Simulation summary

## monoclinic ordered Ga$_{0.5}$Al$_{0.5}$S (space group C2/c)
r²SCAN+rVV10 results
net spin moment: 0.0 Bohr magnetons per atom

## VRh6Zn5 (space group Cmmm)
DFT (r2SCAN) results
shear modulus of elasticity: 81 GPa
elastic modulus (E): 215 GPa